Within DFT (PBEsol), hexagonal VNiSi [P63/mmc, no. 194] is found to have a lowest optical phonon at the zone centre (negative if imaginary) of 32.52 cm⁻¹.